Calculated properties

1. monoclinic MoSr3O6 [C2/m]: PBEsol volume per atom 14.6 A^3/atom
2. Ag3Cu5 [P2/m], +3% biaxial strain in the (001) plane: M06-SX (remark: doubtful: the k-mesh, or the interpolation on it, may be too coarse) D(E) averaged from about 0.2 eV below to about 0.2 eV above EF 0.206 states/eV per atom
3. triclinic C4H15B11Br6Ge [P-1]: PBEsol+D3 (remark: doubtful) orientationally averaged effective hole mass (harmonic average) 2.598 m_e
4. tetragonal InPt2Cr [P4/mmm], (001) biaxial strain, ε = +1.2%: r²SCAN ε⊥ (normal to the (001) plane) -1.513 %
5. cubic Au3Ir [Pm-3m]: LDA E_f 0.35 eV per atom
6. tetragonal Mg5Se4Te [I4/m]: PBEsol volume per atom 21.3 A^3/atom
7. hexagonal Zr3O [P6322], (11-20) biaxial strain, ε = -1.5%: PBEsol D(E) averaged from about 0.2 eV below to about 0.2 eV above EF 0.662 states/eV per atom, energy relative to the unstrained structure 5.828 meV per atom, mean biaxial stress (tension positive) -3.690 GPa
8. LaNiNb2O7F [P4/mmm]: r²SCAN (remark: doubtful) calculated band gap 1.39 eV
9. tetragonal HZO (HfZrO4) [P-4m2], (001) biaxial strain, ε = +2.4%: r²SCAN (remark: doubtful) orientationally averaged effective hole mass (harmonic average) 1.373 m_e
10. Fe2PdNi6 [C2/m]: EAM (force field) volume per atom 11.6 A^3/atom
11. Ti2CrCoPt2Al2 [Pmmm]: PET-OMat-S (machine-learned potential) volume per atom 14.1 A^3/atom
12. tetragonal PtFe7 [I4/mmm]: EAM (force field) minimum optical phonon frequency ω_min at the Γ point (imaginary modes negative) 129.2 cm⁻¹